Task: estimate the PBE0-D3(BJ)/SMD//B3LYP-D4 result for the Si-C bond-breaking step in wet etching of low-k SiCOH (modeled by the SiF3-CH3 cluster) by aqueous HF2⁻ (3 further explicit waters, etchant at 1 mol/L, associative path) (remark: this method missed its lab check).
Answer: ΔG_PC relative to isolated reactants (T = 25 °C) -83.4 kJ/mol

Q: What does r2SCAN-D4/SMD//B3LYP-D4 give for the aqueous cleavage of the Sn-O bond of Sn(OH)3-OSi(OH)3 (a cluster model of a silicate of Sn) by F⁻ (3 further explicit waters, etchant at 1 mol/L, a path on which the metal first binds the new group) (remark: this method missed its lab check; includes the metal's uptake of water; the metal may hold too few waters; forms with a further bridge, which can be much lower, were left out)?
A: The ΔG_PC relative to isolated reactants (T = 25 °C) is -58.9 kJ/mol.

Q: What does r2SCAN-D4/SMD//B3LYP-D4 give for the aqueous cleavage of the Si-O bond of Si(OH)3-OSiH3 (a cluster model of SiO2) by HF with H3O⁺ (3 further explicit waters, etchant at 1 mol/L, its parts already together, associative path) (remark: this method missed its lab check)?
A: The ΔG_PC relative to isolated reactants (T = 25 °C) is 12.6 kJ/mol.

Q: What does ωB97M-V/C-PCM//B3LYP-D4 give for the aqueous cleavage of the B-N bond of B(OH)2-NHB(NH2)2 (a cluster model of boron nitride) by OH⁻ (3 further explicit waters, etchant at 1 mol/L, associative path) (remark: this method missed its lab check)?
A: The ΔG_PC relative to isolated reactants (T = 25 °C) is -17.1 kJ/mol.

Task: estimate the LC-ωPBE-D3(BJ)/SMD//B3LYP-D4 result for P–O bond cleavage in PH(O)(OCH2CH3)-OCH2CH3 via acid hydrolysis with H3O⁺ in water (3 further explicit waters, etchant at 1 mol/L, associative path) (remark: this method missed its lab check; a structure keeps a stray imaginary mode; probably too high, as the hydronium must stay beside the bond).
Answer: ΔG_PC relative to isolated reactants (T = 25 °C) 15.2 kJ/mol

Task: estimate the PBE0-D3(BJ)/SMD//B3LYP-D4 result for the reaction of HF with SiH2F–GeH3 (model compound for SiGe) that cleaves the Si–Ge linkage in aqueous solution (3 further explicit waters, etchant at 1 mol/L, associative path) (remark: this method missed its lab check).
Answer: ΔG_PC relative to isolated reactants (T = 25 °C) -57.2 kJ/mol

Q: What does PBE0-D3(BJ)/SMD//B3LYP-D4 give for F⁻-induced Ge–Si bond scission in the SiGe model cluster Ge(SiH3)(OH)2-SiH3 in water (4 further explicit waters, etchant at 1 mol/L, associative path) (remark: this method missed its lab check)?
A: The ΔG_PC relative to isolated reactants (T = 25 °C) is 16.6 kJ/mol.

Q: What does r2SCAN-D4/SMD//B3LYP-D4 give for the reaction of H3PO4 with InCl2(H2O)–PH2 (model compound for InP) that cleaves the In–P linkage in aqueous solution (3 further explicit waters, etchant at 1 mol/L, a path on which the metal first binds the new group) (remark: this method missed its lab check; includes the metal's uptake of water; the metal may hold too few waters)?
A: The ΔG_PC relative to isolated reactants (T = 25 °C) is -8.9 kJ/mol.

Q: What does PBE0-D3(BJ)/SMD//B3LYP-D4 give for F⁻-induced Si–Ge bond scission in the SiGe model cluster SiH(GeH3)(OH)-GeH3 in water (3 further explicit waters, etchant at 1 mol/L, associative path) (remark: this method missed its lab check)?
A: The ΔG_PC relative to isolated reactants (T = 25 °C) is -33.0 kJ/mol.

Task: estimate the ωB97M-V/C-PCM//B3LYP-D4 result for the silicon nitride wet-etch step in which water, aided by H3PO4, cleaves the Si-N bond of the model cluster Si(NH2)3-NHSi(OH)3 in aqueous solution (3 further explicit waters, etchant at 1 mol/L, associative path) (remark: this method missed its lab check).
Answer: ΔG_PC relative to isolated reactants (T = 25 °C) -92.6 kJ/mol

Q: What does ωB97M-V/C-PCM//B3LYP-D4 give for the Si(NH2)2(OH)-NHSiH3 + H3PO4 reaction in water (Si–N bond breaking, silicon nitride cluster model) (3 further explicit waters, etchant at 1 mol/L, associative path) (remark: this method missed its lab check)?
A: The ΔG_PC relative to isolated reactants (T = 25 °C) is -87.5 kJ/mol.

Q: What does PBE0-D3(BJ)/SMD//B3LYP-D4 give for the reaction of HBr with InCl2(H2O)–SbH2 (model compound for InSb) that cleaves the In–Sb linkage in aqueous solution (3 further explicit waters, etchant at 1 mol/L, its parts already together, a path on which the metal first binds the new group) (remark: this method missed its lab check; includes the metal's uptake of water; the metal may hold too few waters)?
A: The ΔG_PC relative to isolated reactants (T = 25 °C) is 27.0 kJ/mol.

Task: estimate the LC-ωPBE-D3(BJ)/SMD//B3LYP-D4 result for the aqueous cleavage of the Si-C bond of Si(NH2)3-CH2SiH3 (a cluster model of SiCN) by HF2⁻ (3 further explicit waters, etchant at 1 mol/L, associative path) (remark: this method missed its lab check).
Answer: ΔG_PC relative to isolated reactants (T = 25 °C) -98.7 kJ/mol

Q: What does ωB97M-V/SMD//B3LYP-D4 give for the Si-O bond-breaking step in wet etching of low-k SiCOH (modeled by the Si(CH3)(OH)2-OSiH3 cluster) by aqueous H2F3⁻ (3 further explicit waters, etchant at 1 mol/L, associative path) (remark: this method missed its lab check)?
A: The ΔG_PC relative to isolated reactants (T = 25 °C) is 17.3 kJ/mol.

Task: estimate the r2SCAN-D4/SMD//B3LYP-D4 result for the aqueous cleavage of the Si-O bond of SiF3-OAs(OH)2 (a cluster model of arsenic-doped oxide) by water (3 further explicit waters, in pure water, associative path) (remark: this method missed its lab check).
Answer: ΔG_PC relative to isolated reactants (T = 25 °C) -1.8 kJ/mol

Q: What does r2SCAN-D4/SMD//B3LYP-D4 give for the breaking of the Si-Ge bond in a cluster model of SiGe, Si(GeH3)(OH)2-GeH3, on reaction with NH2O⁻ in the aqueous phase (3 further explicit waters, etchant at 1 mol/L, associative path) (remark: this method missed its lab check)?
A: The ΔG_PC relative to isolated reactants (T = 25 °C) is -97.2 kJ/mol.

Task: estimate the PBE0-D3(BJ)/SMD//B3LYP-D4 result for the breaking of the In-N bond in a cluster model of InN, In(OH)F(H2O)-NHIn(OH)2(H2O), on reaction with HF2⁻ in the aqueous phase (3 further explicit waters, etchant at 1 mol/L, a path on which the metal first binds the new group) (remark: this method missed its lab check; includes the metal's uptake of water; the metal may hold too few waters; forms with a further bridge, which can be much lower, were left out).
Answer: ΔG_PC relative to isolated reactants (T = 25 °C) -39.0 kJ/mol

Q: What does DLPNO-CCSD(T)/CBS//B3LYP-D4 plus ωB97M-V/SMD solvation give for Si–Si scission in Si(OH)3-SiH3 (Si cluster model) by HO2⁻ in water without O–O scission (3 further explicit waters, etchant at 1 mol/L, associative path) (remark: this method missed its lab check)?
A: The ΔG_PC relative to isolated reactants (T = 25 °C) is -95.6 kJ/mol.

Task: estimate the PBE0-D3(BJ)/SMD//B3LYP-D4 result for the aqueous cleavage of the Si-O bond of Si(OH)2-O in the ring Si(OH)2O(Si(OH)2O)3 (a cluster model of SiO2) by HF2⁻ (3 further explicit waters, etchant at 1 mol/L, associative path) (remark: this method missed its lab check).
Answer: ΔG_PC relative to isolated reactants (T = 25 °C) -27.2 kJ/mol

Q: What does LC-ωPBE-D3(BJ)/SMD//B3LYP-D4 give for the aqueous cleavage of the Si-P bond of SiH2(OH)-PH2 (a cluster model of phosphorus-doped silicon) by F⁻ (3 further explicit waters, etchant at 1 mol/L, associative path) (remark: this method missed its lab check)?
A: The ΔG_PC relative to isolated reactants (T = 25 °C) is -27.1 kJ/mol.

Q: What does DLPNO-CCSD(T)/CBS//B3LYP-D4 plus ωB97M-V/SMD solvation give for the aqueous cleavage of the Si-Si bond of Si(SiH3)(PH2)(OH)-SiH3 (a cluster model of silicon with phosphorus) by F⁻ (3 further explicit waters, etchant at 1 mol/L, associative path) (remark: this method missed its lab check)?
A: The ΔG_PC relative to isolated reactants (T = 25 °C) is -59.4 kJ/mol.

Task: estimate the ωB97M-V/C-PCM//B3LYP-D4 result for aqueous-phase scission of the germanium–oxygen bond in Ge(OH)3-OGeH3 (a molecular model for GeO2) by H2O2 (whose oxygen–oxygen bond stays intact) (3 further explicit waters, etchant at 1 mol/L, associative path) (remark: this method missed its lab check).
Answer: ΔG_PC relative to isolated reactants (T = 25 °C) 36.9 kJ/mol

Q: What does ωB97M-V/SMD//B3LYP-D4 give for the silicon nitride wet-etch step in which aqueous HF with acetic acid breaks the Si-N bond of the model cluster Si(NH2)3-NHSiH3 (3 further explicit waters, etchant at 1 mol/L, its parts already together, associative path) (remark: this method missed its lab check)?
A: The ΔG_PC relative to isolated reactants (T = 25 °C) is -95.1 kJ/mol.

Task: estimate the r2SCAN-D4/SMD//B3LYP-D4 result for the aqueous oxidation of the Si-As bond of Si(OH)3-AsH2 (a cluster model of arsenic-doped silicon) by peracetic acid (3 further explicit waters, etchant at 1 mol/L, multistep oxidation) (remark: this method missed its lab check).
Answer: ΔG_PC relative to isolated reactants (T = 25 °C) -376.2 kJ/mol